DFT results

Sn3PtS7Te in R3m, +3% uniaxial strain along [0001] by HSE06 hybrid DFT -> calculated smallest direct gap 1.239 eV, hole mass (harmonic mean over directions) 0.544 m_e, energy relative to the unstrained cell 6.427 meV/atom, uniaxial stress, positive in tension 2.898 GPa
NbSi2O6 in P-31m, #162, -0.75% [0001] uniaxial strain by PET-MAD-S 1.6 (machine-learned potential) -> volume 9.0 Å³ per atom